r2SCAN+rVV10 gives the etch step (*Si)GeBr3 + HCl(g) → *SiH + GeBr3Cl(g) (HCl breaking the last Ge-Si back bond) on H-Si(111) surface with each top Si atom singly terminated (cell area 1.15 nm²) (remark: this method missed its lab check on barriers) an E(TS) − E(adsorbed reactants) of 2.47 eV, an energy of the transition state with respect to the infinitely separated reactants of 2.23 eV, a reverse activation barrier with respect to the adsorbed final state of 2.28 eV and a largest forward energy span between any two states of the reaction profile, including desorption of 2.47 eV.